{"compound": "ZrV2SiC4", "space_group": "P3m1", "method": "MACE-MPA-0 (machine-learned potential)", "elastic constant C44 [GPa]": 50.81, "Poisson's ratio (Hill average)": 0.320, "longitudinal speed of sound in a polycrystal [km/s]": 6.983, "transverse speed of sound in a polycrystal [km/s]": 3.592, "elastic Debye temperature [K]": 520.2}
{"compound": "Mg2Pt3Si", "space_group": "R-3m", "method": "SCAN", "remark": "doubtful: it includes the strain energy of another functional's geometry", "formation energy [eV per atom]": -1.0}
{"compound": "MnFe5Pt6", "space_group": "Cmmm", "method": "PBEsol", "remark": "not the ground state", "longitudinal speed of sound in a polycrystal [km/s]": 4.817, "transverse speed of sound in a polycrystal [km/s]": 2.585, "elastic Debye temperature [K]": 360.7}
{"compound": "tin selenide", "space_group": "P6_3mc", "method": "MACE-MPA-0 (machine-learned potential)", "remark": "doubtful", "energy relative to the I4/mmm structure [meV/atom]": 115.6}
{"compound": "ordered TiP0.5Sb0.5", "space_group": "P6_3/mmc", "system": "+2% uniaxial strain along [11-20]", "method": "PBEsol", "reflectance at 589 nm [%]": 41.82, "refractive index at 589 nm": 3.193, "extinction coefficient at 589 nm": 2.091, "refractive index at 193 nm": 1.626, "extinction coefficient at 193 nm": 2.466}
{"compound": "LaNiIn", "space_group": "P-62m", "method": "vdW-DF2", "volume [Å³ per atom]": 25}
{"compound": "ordered Cd0.25Hg0.5Zn0.25S", "space_group": "C2", "method": "Stillinger-Weber (force field)", "volume [Å³ per atom]": 24}
{"compound": "MnRuRhGa", "space_group": "R3m", "system": "at 3 GPa", "method": "PBEsol", "density of states within about 0.4 eV of the Fermi level [states/eV per atom]": 0.617, "largest spin moment on one atom [μB]": 3.097}